Computed values

## 4H-silicon carbide, point defect $\mathrm{Li_{Si}}$, 4H, Si(k) site, neutral charge state, 3 unpaired electrons, defect concentration 1×10²⁰ cm⁻³
HSE06 (partly with r2SCAN force constants) + T-matrix and Boltzmann transport results
remark: the same calculation in r2SCAN missed its lab check; leaves out scattering by the defect's spin or reorientation; the change in the bonds probably reaches beyond the atoms calculated; from a small supercell, whose images affect the defect strongly
mean phonon-defect scattering rate τ⁻¹ at 2 THz from the force-constant perturbation V$_{K}$ alone: 0.74 ns⁻¹
mean phonon-defect scattering rate τ⁻¹ at 3 THz from the force-constant perturbation V$_{K}$ alone: 5.2 ns⁻¹
mean phonon-defect scattering rate τ⁻¹ at 4 THz from the force-constant perturbation V$_{K}$ alone: 120 ns⁻¹
mean phonon-defect scattering rate τ⁻¹ at 6 THz from the force-constant perturbation V$_{K}$ alone: 72 ns⁻¹
mean phonon-defect scattering rate τ⁻¹ at 8 THz from the force-constant perturbation V$_{K}$ alone: 130 ns⁻¹
mean phonon-defect scattering rate τ⁻¹ at 12 THz from the force-constant perturbation V$_{K}$ alone: 140 ns⁻¹

## thermal ALD of NiAl on Al/Ni-terminated NiAl(110) from Ni(EtCp)2, then AlH(CH3)2, doses: 10 Pa for 2 s then 100 Pa for 10 s, with 5 s purges
a mean-field microkinetic model on rev-vdW-DF2 (worse than guessing on published processes) results
remark: this model missed its lab check; growth from the precursor alone may be false; the model has no sink for the precursor's carbon, so any that stays limits growth; saturation is unsure, as dense layers rebuild the surface; the cycles deposit an excess of the co-reactant's metal, with solid C favoured; the co-reactant alone keeps depositing its own metal
net Al GPC at 300 °C: 14 atoms/nm²
net Ni GPC at 300 °C: 0.00 atoms/nm²

## the first intermediate in the aqueous cleavage of the In-N bond of In(OH)2(H2O)-NHIn(OH)2(H2O) (a cluster model of InN) by H3PO4, 3 further explicit waters, etchant at 1 mol/L, a path on which the metal first binds the new group; at this point: with the bond whole and a new group other than water on the metal
B3LYP-D4/C-PCM results
In–N(leaving group) distance: 2.159 angstrom

## β-Si3N4 (P63/m), Al on Si's site, charge 0, spin 1/2, about Cs symmetry, nucleus: Si with 4 N at 1.73 to 1.74 Å, 3.36 Å from the atom with the most spin, mean of 4 alike
HSE06 results
remark: the isotropic part lacks core polarization
²⁹Si principal hyperfine coupling constant (smallest in magnitude): 3.90 MHz
²⁹Si principal hyperfine coupling constant (intermediate in magnitude): 5.27 MHz
²⁹Si HF tensor principal value A$_{ii}$ (largest in magnitude): 5.44 MHz